Computed values

crystal; symmetry; system; functional; volume [Å³/atom]
Y3Ga; P4/mmm, #123; -; PET-OMat-S (machine-learned potential); 28
Ta2NiSi2; Immm, #71; -; SevenNet-0 (machine-learned potential); 14
ordered Zr0.5Ti0.5Zn5; C2/m, #12; -; r2SCAN; 15
Au3Cu5; Cmmm, #65; under 3 GPa; EAM (force field); 14
Mg3Zn2Se5; C2/m; -; r2SCAN; 20
PbGe4S2Se3; R3m, #160; -; HSEsol; 22
Sr3AsP; P3m1, #156; -; PBEsol; 31
Ag2Te2Se; C2/m, #12; -; HSE06; 26